Computed values

Task: estimate the r2SCAN meta-GGA result for PtAuO2 (P2/m) (-3% uniaxial strain along [001]).
Answer: volume 14.1 Å³ per atom

Q: What does PET-OMAD-S (machine-learned potential) give for TlCs2I3 (Immm, #71)?
A: The volume is 50.1 Å³ per atom.

Q: What does GGA-PBEsol give for σ-Ta2Al (P42/mnm) (+3.6% biaxial strain in the (110) plane)?
A: The volume is 17.5 Å³ per atom.

Q: What does r2SCAN-L give for Pd2HfLi (Fm-3m, #225)?
A: The volume is 16.1 Å³ per atom.

Q: What does GGA-PBEsol give for Ti2Hf3C2N3 (R3m, #160)?
A: The volume is 10.9 Å³ per atom.

Q: What does rVV10 give for Pt4VSe8Te2 (P3m1, #156)?
A: The volume is 22.8 Å³ per atom.

Q: What does MACE-MPA-0 (machine-learned potential) give for Zr4NiGaN2 (P-6m2) (-1.5% biaxial strain in the (0001) plane)?
A: The volume is 15.3 Å³ per atom.

Q: What does MACE-MPA-0 (machine-learned potential) give for SiGeS4 (P1, #1)?
A: The volume is 24.3 Å³ per atom.

Q: What does HSE06 hybrid DFT give for Ga2Au2Pt3 (R-3m, #166)?
A: The volume is 16.5 Å³ per atom.

Q: What does r2SCAN meta-GGA give for W2MoSiC4 (P3m1) (-3% biaxial strain in the (0001) plane)?
A: The volume is 11.6 Å³ per atom.

Task: estimate the GGA-PBEsol result for Mo2W4ZrHfC6 (Pm, #6).
Answer: volume 11.6 Å³ per atom

Q: What does HSE06 hybrid DFT give for TaCoNi (Cmcm)?
A: The volume is 12.7 Å³ per atom.

Task: estimate the GFN1-xTB (tight binding) result for Sn3Si (Imm2, #44) (at 1.5 GPa) (remark: doubtful: this method may have relaxed the cell to another structure than the given one).
Answer: volume 28.4 Å³ per atom

Q: What does r2SCAN meta-GGA give for RhCr (Pmma, #51)?
A: The volume is 12.6 Å³ per atom.

Task: estimate the GGA-PBEsol result for Cd7ZnSeTe7 (R3m) (+2% biaxial strain in the (0001) plane).
Answer: volume 33.5 Å³ per atom

Task: estimate the DFT-LDA result for Al4NAs3 (Amm2, #38) (at 4 GPa).
Answer: volume 17.9 Å³ per atom

Task: estimate the EAM (force field) result for Au3Pd3Mo2 (Pmmn, #59).
Answer: volume 16.4 Å³ per atom

Task: estimate the MACE-MPA-0 (machine-learned potential) result for Pt5Pd (C2/m, #12) (at 5 GPa).
Answer: volume 15.3 Å³ per atom

Task: estimate the BEEF-vdW result for Ga5NAs3Sb (R3m, #160).
Answer: volume 22.9 Å³ per atom

Q: What does r2SCAN meta-GGA give for Sc4Bi2PSe (P4/mmm)?
A: The volume is 23.5 Å³ per atom.

Task: estimate the MS2 result for CoRh2MgC (P4/mmm, #123).
Answer: volume 12.3 Å³ per atom

Task: estimate the r2SCAN meta-GGA result for VCu7 (Fm-3m).
Answer: volume 12.0 Å³ per atom

Task: estimate the DFT-LDA result for GeSi7 (R-3m, #166) (+2.4% biaxial strain in the (0001) plane).
Answer: volume 22.4 Å³ per atom

Task: estimate the HSE06 hybrid DFT result for PdCaO3 (P63mc, #186).
Answer: volume 13.7 Å³ per atom